Computed values

Task: estimate the DFT-HSE06 result for tetragonal AgSbSn [P4/nmm, No. 129] (remark: without LO-TO splitting).
Answer: top zone-centre optical mode 109 cm-1

Task: estimate the rMS-RPBEl result for orthorhombic AgTi [Pmma, No. 51].
Answer: density of electronic states g(E) within roughly 0.2 eV on either side of the Fermi level 0.805 states/eV per atom, ⟨vF⟩ 3.530 10⁵ m/s, spin polarization near the Fermi level 3.36 % and maximum spin magnetic moment on a single atom 0.981 μ_B

Q: What does PET-MAD-S 1.6+D3(BJ) (machine-learned potential) give for monoclinic aluminum orthoniobate (under biaxial strain of -2% in the (001) plane)?
A: The volume is 11.4 A^3/atom.

Q: What does DFT-HSE06 give for monoclinic Al2Si4Ta3 [C2, No. 5] (remark: doubtful: it includes the strain energy of another functional's geometry)?
A: The formation energy from the elements is -0.48 eV per atom.

Task: estimate the DFT-PBEsol result for trigonal CaF6FeIn [P312, No. 149].
Answer: volumetric mass density 3.497 g/cm3, average nearest-neighbor distance 2.071 Å, unit-cell parameter a 5.693 Å and mean distance between the iron site and the 6 closest atoms 1.955 Å

Q: What does DFT-HSE06 give for tetragonal Ag2PbSe2 [I4/mmm, No. 139]?
A: The formation energy from the elements is -0.25 eV per atom.

Task: estimate the DFT-r2SCAN result for Hf2RhAu3 [P4mm] (-1% uniaxial strain along [110]) (remark: without LO-TO splitting).
Answer: top zone-centre optical mode 168 cm-1

Q: What does MACE-MPA-0 (machine-learned potential) give for L21 Co2GaHf (-3% strain applied along the [111] axis) (remark: without LO-TO splitting)?
A: The top zone-centre optical mode is 236 cm-1.